Simulation summary

DFT (PBEsol) predicts that InAlO₃ in R32 (uniaxial ε_[0001] = +2.25%, ε⊥ = 0) (remark: doubtful) has an orientationally averaged effective hole mass (harmonic average) of 1.728 m0.
r2SCAN+rVV10 predicts that PbGe₃Se₄ in Pm has an orientationally averaged effective hole mass (harmonic average) of 0.464 m0.
r2SCAN+D3(BJ) gives Rb₂CaH₂Cl₂ in P4/mmm (remark: doubtful) an orientationally averaged effective hole mass (harmonic average) of 2.088 m0.
r2SCAN+D3(BJ) gives TiF₂Cl₂ in Cmmm (remark: doubtful) an orientationally averaged effective hole mass (harmonic average) of 1.520 m0.
DFT (PBE) predicts that YScAlInN₄ in Cm has an orientationally averaged effective hole mass (harmonic average) of 0.641 m0.
revTPSS predicts that SnGeO₄ in Pnc2 (ε_biax = +3% in the (001) plane) (remark: doubtful) has an orientationally averaged effective hole mass (harmonic average) of 1.724 m0.
DFT (PBEsol) predicts that GaAlN2 in Pmc21 (-3% uniaxial strain along [010], other dimensions held) has an orientationally averaged effective hole mass (harmonic average) of 0.666 m0, a strain energy Es of 11.22 meV atom⁻¹ and a σ_uniaxial (tensile > 0) of -11.12 GPa.
DFT (LDA) gives Ti₂Pt₂GeSi in P-4m2 an orientationally averaged effective hole mass (harmonic average) of 0.705 m0, an isotropic shear modulus μ (Hill approximation) of 71.11 GPa, a Young's modulus (Voigt–Reuss–Hill average) of 188.9 GPa, an elastic tensor component C11 of 292.3 GPa and an elastic tensor component C12 of 104.9 GPa.